Chevrel-phase YMo6S8: theory against experiment

Band gap. Experiment gives 0 eV (a metal, no gap). Calculations give 0.00 eV with DFT-r2SCAN.

Lattice constant a. Experiment gives 9.08 Å (rhombohedral, hexagonal axes). Calculations give 9.141 Å with DFT-r2SCAN.

Lattice constant c. Measurements give 11.25 Å (rhombohedral, hexagonal axes). Calculations give 11.32 Å with DFT-r2SCAN.